First-principles data

compound; symmetry; system; theory; remark; computed electronic band gap [eV]
GdGa0.125V0.875O3; #62; random substitutional alloy; HSE06 hybrid DFT; -; 2.3
LuCr0.5V0.5O3; #62; random substitutional alloy; HSE06 hybrid DFT; -; 2.9
Ca3Ag4In2; C2/m; -; r2SCAN meta-GGA; -; 0.0
Pt3Ba2O8; #12; -; r2SCAN meta-GGA; -; 1.1
Al0.969B0.031As; F-43m; random alloy; HSE06 hybrid DFT; -; 2.0
Sr6YMn0.75Sc0.25(BO3)6; #2; random substitutional alloy; HSE06 hybrid DFT; -; 3.0
Ag0.25Ga1.75O3; #12; random substitutional alloy; HSE06 hybrid DFT; -; 1.4
orthorhombic TiY2O5; #62; -; r2SCAN meta-GGA; -; 3.9
Mo0.875Cr0.125Te2; P63/mmc; random alloy; HSE06 hybrid DFT; -; 0.7
La0.762Nd0.238AlO3; Pm-3m; random alloy; HSE06 hybrid DFT; 4f levels left out; 4.9
Cd0.875Cr0.125Se; P63mc; random alloy; HSE06 hybrid DFT; -; 1.1
Ag0.067Sr0.933O; #225; random substitutional alloy; HSE06 hybrid DFT; -; 1.2